Computed values

As₄Ga₅P [I4̄]
functional: WC
formation energy from the elements: -0.32 eV per atom

CoCuRu [I4mm]
functional: MACE-MPA-0 (machine-learned potential)
formation energy from the elements: 0.22 eV per atom